formula  space group  case  theory  remark  result  lab value
KTiSn2O6  Amm2  -  PBE  -  atomic volume 20 A^3/atom  -
AlSb  F-43m  neutral Al vacancy, 32-atom cell  PBE  doubtful: the moment doesn't fit the electron count, so bands are partly filled on this k-mesh  total spin moment per cell 1.819 μB; largest local spin magnetic moment μ_spin 0.113 μB  -
molybdenum dichloride dioxide  Pmc21  -  rev-vdW-DF2  -  heat of formation -1.6 eV per atom  MoO2Cl2 (phase not stated): formation enthalpy -171.4 kcal/mol (298 K)
Co2NiSi6  C2/m  -  PBE  -  cell length a 5.379 angstrom; lattice parameter b 5.371 angstrom; lattice parameter c 8.495 angstrom  -
MoSeTe  -  Br substituting for Te (Br(Te)) (site 1 of 2) in a sheet, x_Br = 25%  LDA  doubtful  work function φ 5.1 eV  -
NiClI  R3m  sheet, 2 layers  rev-vdW-DF2  -  magnetic moment 0.6 μB/atom  -
SrPbRuFeO6  F-43m  -  PBE  doubtful: the cell and its end members may not have kept one structure  ΔE_mix vs. Fm-3m Sr2RuFeO6 and Fm-3m Pb2RuFeO6 0.235 meV/atom  -
B2 NiAl  Pm-3m  (110) surface, 12.3 Å film  PBE  -  specific surface energy 1.6 J/m²  -
rutile germanium dioxide  -  (001) face, t_film = 7.2 Å  PBEsol  -  average nearest-neighbor distance 1.831 angstrom; geometric slab thickness excluding atomic radii 6.111 angstrom  -
HfMoCN  P3  neutral vacancy on the Mo sublattice (V(Mo)) (3-fold site), 36-atom supercell  revTPSS  -  mean density of states in a window of roughly ±0.4 eV centred on EF 0.314 states/eV per atom  -
ZrTi2N3  P-3m1  Hf substituting for Zr, 1 in 4  PBE  -  cell length a 3.096 angstrom; lattice parameter c 7.535 angstrom; avg. dopant–NN distance (6 neighbors) 2.225 angstrom; per-atom volume change ΔV/V0 -0.263 %  -
Al3InAs4  P-43m  -  r2SCAN+D3(BJ)-ATM  -  reciprocal of the direction-averaged inverse hole effective mass 0.254 m0  -
Hf3Zr2Sn  Pmm2  Pb substituting for Sn (Pb(Sn)), x_Pb = 25%  r2SCAN  -  mean density of states in a window of roughly ±0.4 eV centred on EF 0.834 states/eV per atom  -
InAl2PAs2  I-4m2  -  PBEsol  -  calculated E_gap 1.2 eV  -
ordered WS1.5Se0.5  Pmc21  -  PBE+D3(BJ)  -  cell length a 3.184 angstrom; lattice parameter b 5.509 angstrom; lattice parameter c 12.33 angstrom; ρ_calc 8.338 g/cm3; average nearest-neighbor distance 2.427 angstrom; mean layer spacing 6.164 angstrom  -
Al3PAs2  Imm2  neutral vacancy on the As sublattice (V(As)), supercell size: 30 atoms, reference: pure elements  PBE  -  formation energy E_f 4.0 eV  -